Within ωB97X-D3(BJ), gaseous Y(NH2NH)Cp2 is found to have a dipole moment of 2.26 D.
The reaction Br* + H* → HBr(g) (recombinative desorption) at the two atoms of one dimer (Ge-Br and Ge-H) on otherwise Cl-covered Ge(001)-2×1 (2.56 nm² cell) was studied in r2SCAN+rVV10, where its Br-H distance at the transition state (a bond that the reaction forms) equals 1.50 Å, its Ge-H distance at the transition state (a bond that the reaction breaks) equals 2.31 Å, its Ge-Br distance at the transition state (a bond that the reaction breaks) equals 2.66 Å and its lower bound on the transition state's imaginary frequency equals 75 cm-1.
Ba on Al's site in GaAl3P4 (P-43m) (an ordered alloy) was studied in r2SCAN, where its Bader charge of the Ba atom (defect charge -1) equals 1.29 e.
Within ωB97M-V/SMD//B3LYP-D4, the aqueous cleavage of the Si-O bond of Si(C(CH3)3)(CH3)2-OSiH3 (a cluster model of a silylated oxide or low-k film) by HF with H3O⁺ (3 extra explicit H2O, [preassociated etchant] = 1 M, direct route, no adduct) (remark: this method missed its lab check; the change with temperature is unreliable) is found to have a Gibbs energy barrier at 80 °C (largest rise from the reactants or any minimum reached first) of 109.7 kJ/mol and a log10 of the Eyring rate per bond in s⁻¹ (80 °C, 1 mol/L of preassociated etchant) of -3.4.
Gd on the As site in alpha-diarsenic tritelluride (4i Wyckoff site, 3 Te neighbours, mean distance 2.67 Å, most favourable growth conditions, Δμ_Gd = -4.43 eV and Δμ_As = 0 eV relative to the elemental phases) was studied in r2SCAN+rVV10 with HSE06 band edges (remark: a lower state may be missing; the defect may not keep this charge in a larger cell; the guest's 4f shell is frozen; not checked against measurements), where its formation energy with Fermi level at valence band top (charge -1) equals 1.85 eV.
Within HSE06, an O atom (bonded to 2 Si at 1.60 Å with an angle of 134°; 3.0 Å from the defect's centre; 5.2 Å into the amorphous SiO2 from the other interface) at interstitial H (charge -1; 6.0 Å into the amorphous SiO2 from the interface) in a stack of SiO₂ film on the Si(111) substrate (remark: one small model of the interface) is found to have an intrinsic-atomic-orbital (IAO) charge of O (ground state) of -0.92 e.
Within rev-vdW-DF2, the band of the antisymmetric N-C stretch of CH3 bonded to N (one mode per cell) at the reacting site after the step SiMe3(NMe2) → SiMe3* + NMe2* on bare buckled-dimer Si(100)-p(2×2) surface (1.2 nm² surface cell) (remark: the product may have lower forms) is found to have a mean length of the stretching bonds of 1.455 Å.
The complex formed by an O-site vacancy and Ti on the Hf site in monoclinic hafnium(IV) oxide (3-fold Hf-coordinated O site, mean distance 2.08 Å, total magnetic moment 2 μB for q = 0 and 1 μB for q = -1, metastable configuration for q = -1) was studied in HISS (remark: such barriers missed their lab check, and real ones can be far lower), where its classical capture barrier from the configuration-coordinate curves (electron capture at charge 0) equals 0.08 eV and its Marcus capture barrier (electron capture at charge 0) equals 0.03 eV.
Within HSE06, the complex formed by W on the Hf site and C on the O site in ordered Hf₀.₅Zr₀.₅O₂ (Pc, monoclinic) (polar orthorhombic phase, Hf and Zr in alternate (001) planes, charge -1, spin 1/2, on the O site with 1 Hf and 2 Zr at a mean 2.11 Å, about C1 symmetry, nucleus: Zr with 7 O at 2.04 to 2.24 Å, 3.41 Å from the atom with the most spin) (remark: hardly checked against measurements for such a metal; the isotropic part is numerically unsure by about 3 MHz; the isotropic part lacks core polarization) is found to have an isotropic ⁹¹Zr hyperfine coupling a of -13.4 MHz.
Within harmonic transition-state theory on optB88-vdW//rev-vdW-DF2, the Nb(CH₂)(CH₃)₂Cl₂–H bond-breaking step Nb(CH₃)₃Cl₂* → Nb(CH₂)(CH₃)₂Cl₂* + H* on Si-terminated NbSi₂(10-12) with 6.5 CH₃ nm⁻² preadsorbed (supercell area of 1.53 nm²) (remark: the same calculation in rev-vdW-DF2 missed its lab check on clean surfaces' barriers; the surface itself rearranges; the barrier may be far too high, as the path may not begin at the reactant's lowest pose; the saddle has no imaginary mode on a rigid slab; the layer rearranges into a higher form than its reference, and a lower one may exist; may include a further rebuilding of the surface; may be too fast, as any rise to the separated fragments isn't counted) is found to have a log10 of the forward rate constant in s⁻¹ (200 °C) of -4.2, a log10 of the forward rate constant in s⁻¹ (300 °C) of -2.1 and a log10 of the forward rate constant in s⁻¹ (400 °C) of -0.7.
Within r2SCAN with HSE06 band edges, an Ag interstitial defect in C-type dysprosium sesquioxide (remark: a lower state may be missing; less sure for a partly filled d or f shell; the carriers may be the host's own; an unsure finite-size correction; a charge may not be stable; the host's gap may be too narrow) is found to have a transition level above valence band (+3/+2) of 0.62 eV and a transition level below conduction band (+3/+2) of 4.83 eV.
Co on Ru's site in Ru2Al3 (I4/mmm) was studied in r2SCAN (remark: not checked against measurements), where its solution energy (against bulk Co and bulk Ru) equals 0.78 eV.
An Al atom (bonded to 3 N at 1.88 to 1.90 Å; 1.9 Å from the defect's centre; 3.6 Å into the Al0.25Ga0.75N from the interface at the N face (000-1) of GaN) at an N vacancy (charge 0; spin moment 1 μB; 4.1 Å into the Al0.25Ga0.75N from the interface at the N face (000-1) of GaN) in a stack of pseudomorphic Al₀.₂₅Ga₀.₇₅N/GaN(0001) was studied in PBEsol ΔSCF on HSE06 geometries (remark: atoms' shifts narrowly missed their lab check; one small model of the interface; the alloy is an ordered stand-in; includes a move of the unpaired electrons, which photoemission may not show; the frozen core made Al's shifts 12% off in test molecules), where its final-state (screening) part of the Al 2p shift (relative to the same atom without the defect) equals -0.60 eV.
Within r2SCAN on HSE06 geometries, the complex formed by a F interstitial defect and Ga on the In site in cubic diindium trioxide (charge 0, spin 1/2, on the In site with 6 O at a mean 2.18 Å, about C1 symmetry, nucleus: Ga with 6 O at 1.93 to 2.12 Å, part of the defect, 1.95 Å from the atom with the most spin) (remark: the isotropic part lacks core polarization; in a test radical the isotropic part was over 25% off the all-electron value) is found to have an isotropic ⁶⁹Ga hyperfine coupling a of -91.1 MHz and an axial ⁶⁹Ga hyperfine coupling b (A∥ = a + 2b) of -1.12 MHz.
Within TASK, N vacancy close to the GaN(0001)/Al₂O₃ interface (at a depth of 1.5 Å in GaN, measured from interface 1 between its Ga face (0001) and Al₂O₃) (remark: one site in one model; a metastable level in HSE06; the defect moves or rebonds away from this site; includes a wider rearrangement of the stack; the same calculation in HSE06 missed its lab check) is found to have a transition level above valence band of GaN (+3/+2) of 1.88 eV.
Within r2SCAN on r2SCAN+rVV10 geometries, the reaction Si-O + HBr → Si-Br + H-O of one molecule with one Si-O bond in amorphous Si₄₂C₁₀O₆₄ cell representing H-free SiOC with 9 at.% C (representative scissile bond of 1.63 Å, attacked Si center 4-fold coordinated by O, departing O 2-fold by Si with a bond angle of 134°) (remark: the same calculation in r2SCAN+rVV10 missed its lab check on reaction energies; the glass is a bond-switching model; the attacked bond doesn't fully break) is found to have a reaction energy (from the free gas and the empty glass, negative if favourable) of 1.67 eV.
Within r2SCAN, O_i near the SiO₂/Si₀.₇₅Ge₀.₂₅(001) interface, Si₀.₇₅Ge₀.₂₅ strained to Si (2.4 Å inside a-SiO₂ from interface 1, Si coordination number 2 (q = 0) and 2 (q = -2)) (remark: one site in one model; the defect moves or rebonds away from this site; its depth differs with its charge; the same calculation in HSE06 missed its lab check) is found to have an effective correlation energy U (charge -1) of 0.70 eV.
Within r2SCAN, Mn on the Ti site in lead zirconate titanate 50/50 (Pb₂ZrTiO₆) (R3m, rhombohedral) is found to have a distance from the Mn atom to its nearest neighbour, O (charge -2) of 2.07 Å and a displacement of the Mn atom from the lattice site (charge -2) of 0.04 Å.
RhF₆(ads) → RhF₅(ads) + F(ads) on Rh(111) at a C₂H₅ precoverage of 5.0 nm⁻² (supercell area of 1.01 nm²) was studied in harmonic transition-state theory on rev-vdW-DF2 (remark: this method missed its lab check on clean surfaces' barriers; may be too fast, as any rise to the separated fragments isn't counted), where its log10 of the forward rate constant in s⁻¹ (200 °C) equals 2.5, its log10 of the forward rate constant in s⁻¹ (300 °C) equals 4.5 and its log10 of the forward rate constant in s⁻¹ (400 °C) equals 5.9.
An In atom (bonded to 4 O at 1.98 to 2.20 Å; 3.3 Å from the defect's centre; 6.7 Å into the amorphous In3GaZn2O8 from the other interface) at an O vacancy (charge 0; 6.8 Å into the amorphous In3GaZn2O8 from the interface) in a stack of a-Al₂O₃-coated a-In₃GaZn₂O₈ was studied in r2SCAN ΔSCF on HSE06 geometries (remark: atoms' shifts narrowly missed their lab check; one small model of the interface; includes a wider rearrangement of the stack; atoms move off their sites), where its core-level In 3d binding-energy shift (relative to the mean line inside the amorphous In3GaZn2O8 without the defect) equals 0.11 eV.
a freestanding rutile-type GeO₂ (P42/mnm) nanosheet with (110) faces and a thickness of 6 cation layers (2×1, no adsorbates, 2 Y_Ge + 1 V_O / 36 Å², dopants in the outermost cation layer) was studied in one-shot HSE06 on r2SCAN+rVV10 orbitals and geometries (remark: not checked against measurements), where its solution energy (taking up bixbyite Y2O3 and giving off rutile GeO2) equals -0.108 eV per Y.
the fourth intermediate in the aqueous cleavage of the Si-O bond of Si(OH)F2-OSiH3 (a cluster model of SiO2) by F⁻ (4 further explicit waters, etchant at 1 mol/L, associative path; at this point: adduct) was studied in ωB97M-V/SMD//B3LYP-D4, where its Si-O Wiberg bond order (bond to the leaving group) equals 0.31, its intrinsic atomic orbital charge on the central Si equals 1.94 e and its intrinsic atomic orbital charge on the leaving O equals -0.84 e.
Within PBEsol, perovskite BaTiO₃:Y,Al (6 Y_Ba + 6 Al_Ti per 8 f.u.) (single quasirandom configuration, fully relaxed at zero pressure) (remark: not checked against measurements) is found to have an energy relative to 0.25 perovskite BaTiO3 + 0.75 perovskite YAlO3 of 307.1 meV per formula unit.
Pb on the Cd site in cadmium(II) telluride (CdTe) was studied in r2SCAN+rVV10, where its Bader charge of the Pb atom (defect charge +2) equals 0.69 e, its Bader charge of the Pb atom (defect charge +1) equals 0.70 e and its Bader charge of the Pb atom (defect charge 0) equals 0.71 e.
Within r2SCAN+rVV10, a surface Zn atom (bonded to 2 O and F, and to F of the adsorbate; 2.7 Å below the adsorbate-free surface's top heavy atom) beside reacted F2 (split into 2 × F (on Zn)) on wurtzite ZnO(10-10) fluorinated to 11.9 F/nm² (0.75 nm⁻² coverage) (remark: the surface is metastable, as it has a lower form; other products may be lower) is found to have a shortest bond length Zn-O of 1.92 Å, a longest bond length Zn-O of 1.95 Å, a bond length Zn-F of 2.04 Å and a bond length Zn-F (to the adsorbate) of 2.04 Å.
The reaction SiH3(NiPr2) → SiH3* + NiPr2* (dissociative adsorption) on bare anatase TiO2(101) (1.16 nm² cell) was studied in rev-vdW-DF2//r2SCAN+rVV10 (remark: r2SCAN+rVV10 missed its lab check on barriers), where its activation barrier (from the adsorbed state) equals 0.68 eV, its transition-state energy (relative to the separated reactants) equals -0.06 eV, its reverse barrier equals 0.77 eV and its overall barrier (largest rise from any state to a later one) equals 0.68 eV.
Within transition-state theory with Eckart tunneling on r2SCAN-D4//ωB97X-D3(BJ), Rh(CH₂CHCH₂)(CO)₂ + HBr → RhBr(CO)₂ + CH₃CHCH₂ (gas-phase protonolysis) (remark: the same calculation in ωB97M-V missed its lab check on rates) is found to have a log10 of the rate constant in cm³ molecule⁻¹ s⁻¹ (100 °C, high-pressure limit) of -17.5, a log10 of the rate constant in cm³ molecule⁻¹ s⁻¹ (200 °C, high-pressure limit) of -16.7, a log10 of the rate constant in cm³ molecule⁻¹ s⁻¹ (300 °C, high-pressure limit) of -16.1 and a log10 of the rate constant in cm³ molecule⁻¹ s⁻¹ (400 °C, high-pressure limit) of -15.7.
An O atom (bonded to 2 Si at 1.61 to 1.67 Å with an angle of 126°; 2.4 Å from the defect's centre; 3.4 Å into the amorphous SiO2 from the electrode's outer plane) at an O vacancy (1.7 Å into the amorphous SiO2 from the electrode's outer plane) in a stack of sandwich of non-crystalline SiO₂ between tungsten (110) slabs enriched in oxygen by 1.8 atoms per nm² was studied in PBEsol ΔSCF on r2SCAN geometries (remark: atoms' shifts narrowly missed their lab check; one small model of the interface; the stack has a lower, rebuilt form; the oxide's binding energies are probably too high), where its core-level O 1s binding energy (from the Fermi level, calibrated to one measured line) equals 531.94 eV.
Within PBE0-D3(BJ)/SMD//B3LYP-D4, OH⁻-induced splitting of SiF₃-OSi(OH)₃ (SiO₂ model cluster) at its Si–O bond under aqueous conditions (no added explicit water, 1 mol L⁻¹ etchant, associative reaction path) (remark: this method missed its lab check; with so few waters the separated reactants lie too high, so the etchant seems too reactive) is found to have a Gibbs energy of the reactant complex relative to the separated reactants (25 °C) of -66.2 kJ/mol, a Gibbs energy of the first transition state relative to the separated reactants (Si-O forms and H transfer, 25 °C) of -57.8 kJ/mol, a Gibbs energy of the intermediate relative to the separated reactants (adduct, 25 °C) of -132.2 kJ/mol, a Gibbs energy of the second transition state relative to the separated reactants (Si-O breaks and H transfer, 25 °C) of -47.7 kJ/mol and a Gibbs energy of the product complex relative to the separated reactants (25 °C) of -97.1 kJ/mol.
Within CCSD(T)//ωB97X-D3(BJ), the gas-phase protolysis SiBr4 + H2O2 → SiBr3OOH + HBr is found to have a reaction enthalpy at 298 K of -14.1 kJ/mol.
Within r2SCAN with HSE06 band edges, Sn on the P site in ordered In₀.₅Al₀.₅P (P-4m2, tetragonal) (dopant-favourable growth limit, (Δμ_Sn, Δμ_P) = (0, -0.76) eV with respect to the elements) (remark: the defect may not keep this charge in a larger cell; an unsure finite-size correction; not checked against measurements) is found to have a formation energy with Fermi level at valence band top (charge +3) of 1.78 eV.
Within ωB97M-V//ωB97X-D3(BJ), the reactant complex of the gas-phase abstraction by CH₃ from Mo(N(CH₃)₂)4, giving Mo(CH₃NCH₂)(N(CH₃)₂)3 and CH₄ (2S+1 = 2) (remark: not checked against measurements) is found to have an enthalpy at 298 K relative to the separated reactants of -99.6 kJ/mol.